Calculated properties

Within r2SCAN+rVV10, LiTlY₂Cl₈ (space group P2/m, No. 10) is found to have a splitting of the top two valence bands of 1.22 eV.
Pd₇AuAs₂ (space group I4/mmm, No. 139) was studied in r²SCAN, where its absorption cross section per unit volume of a small sphere in water from 400 to 700 nm equals 19 μm²/μm³ and its absorption cross section per unit volume of a small sphere in water from 700 to 1350 nm equals 5.9 μm²/μm³.
Within r²SCAN, Ta₂MoCr (space group P4/mmm, No. 123) is found to have a number of electrons in occupied 5d states per Ta atom of 3.9, a centre of gravity of the occupied Ta 5d states with respect to the Fermi energy of -2.14 eV, a number of electrons in occupied 4d states per Mo atom of 5.4, a centre of gravity of the occupied Mo 4d states with respect to the Fermi energy of -2.08 eV, a number of electrons in occupied 3d states per Cr atom of 5.2 and a centre of gravity of the occupied Cr 3d states with respect to the Fermi energy of -1.52 eV.
Within r2SCAN+rVV10, K₂PmDySe₄ (space group P2/m, No. 10) is found to have a ΔEf of -2.05 eV per atom.
Zr₂GaBi₃ (space group P4̄m2, No. 115) was studied in r²SCAN, where its abs(CQ) for Ga equals 45.3 MHz and its maximum gallium nuclear quadrupole resonance (NQR) frequency equals 22.7 MHz.
Within r2SCAN+rVV10, La₆Bi₅Te (space group C2/m, No. 12) is found to have an electronic density of states at the Fermi level N(EF) of 0.24 per eV per atom.
Ca₂Co(BO₃)₂ (space group C2/m, No. 12) was studied in r2SCAN+U, where its largest sphere-integrated spin magnetic moment equals 2.63 μ_B.
Within r²SCAN, Rb₂Zn₃AcF₁₂ (space group R3̄m, No. 166) is found to have a ΔEf of -2.99 eV per atom.
CdSiO₃ (space group C2/c, No. 15) was studied in r2SCAN shifted to the HSE06 gap, where its refractive index n at 24° from [100] (λ = 589 nm) equals 1.74, its refractive index nb at 589 nm equals 1.77 and its n(589 nm) at 38° from c equals 1.80. As measured, CdSiO3 (orthorhombic) has a refractive index of 1.739 (at 589 nm, single value listed).
ZnInF₄ (space group P1, No. 1) was studied in r²SCAN, where its second-order elastic constant C24 equals -0.3 GPa, its second-order elastic constant C25 equals -12.4 GPa, its second-order elastic constant C26 equals 7.6 GPa, its second-order elastic constant C34 equals 5.2 GPa, its second-order elastic constant C35 equals -23.3 GPa and its second-order elastic constant C36 equals -1.1 GPa.
YMgAl₂ (space group P4/mmm, No. 123) was studied in r²SCAN, where its CIELAB lightness L* equals 82, its a* coordinate in CIELAB color space equals 0.00, its b* (CIELAB color) equals -3 and its C*ab equals 3.
Within r2SCAN+rVV10, BaLaNiS₃ (space group Cmcm, No. 63) is found to have an abs(CQ) for La of 38.2 MHz, a maximum lanthanum nuclear quadrupole resonance (NQR) frequency of 8.16 MHz, a Vzz at the Ni nucleus of -17.9 ×10²¹ V/m², a ηQ(Ni) of 0.29, an abs(CQ) for Ni of 70.2 MHz and a maximum nickel nuclear quadrupole resonance (NQR) frequency of 35.6 MHz.
Within r2SCAN+rVV10, BaHgSbF (space group P4/nmm) is found to have a Fermi-level DOS including spin-orbit effects of 0.09 per eV per atom.
Within r²SCAN, Zn₂GaAl₆ (space group C2/m, No. 12) is found to have an abs(CQ) for Ga of 28.0 MHz and a maximum gallium nuclear quadrupole resonance (NQR) frequency of 15.0 MHz.
Mn₃CrSe₆ (space group R3, No. 146) was studied in r²SCAN, where its second-order elastic constant C11 equals 112 GPa, its second-order elastic constant C12 equals 53.7 GPa, its second-order elastic constant C13 equals 54.5 GPa, its second-order elastic constant C33 equals 105 GPa, its second-order elastic constant C44 equals 28.8 GPa and its second-order elastic constant C14 equals -0.9 GPa.
Ca₃Ag₃Zn₈ (space group Immm, No. 71) was studied in r²SCAN, where its width of the hyperbolic region equals 0.00 eV and its average interband dielectric loss factor ε″ over the 800–2500 nm band equals 49.